Crystal	Symmetry	Case	Functional	Ionization energy [eV]
marcasite FeTe2	Pnnm	(100) surface, ending in Te over Fe, from the bulk band edges	hybrid DFT (HSE06)	5.25
(100) Lu2Cu2O5 surface	Pna2_1	top layer half a plane of O, then Cu, Lu, half a plane of O, O, 2 O, Lu, Cu, Cu, Lu, 2 O, O, 2 O, Lu, Cu, Cu, Lu, 2 O, O, 2 O, Lu, Cu, Cu, Lu, 2 O and O, from the bulk band edges	hybrid DFT (HSE06)	6.75
LaAg(SeO4)2	P-1	(001) surface, ending in O over O and O, from the bulk band edges	DFT (r2SCAN)	6.91
MgCdSe2	R3m	(01-18) surface, ending in MgCdSe2 over MgCdSe2, from the bulk band edges	hybrid DFT (HSE06)	6.43
(0001) Sc2O3 surface	R-3c	top layer Sc, then 3 O, from the bulk band edges	DFT (r2SCAN)	4.89
(001) SnN2Se2 surface	C2/m	top layer N, then N, from the bulk band edges	r²SCAN+rVV10	6.30
(11-20) LiNbO3-type ZnTiO3 surface	-	top layer 2 O, then O, from the bulk band edges	hybrid DFT (HSE06)	8.14
β-Li2TiO3	C2/c	(101) surface, ending in Li2TiO3 over Li2TiO3, from the bulk band edges	hybrid DFT (HSE06)	7.07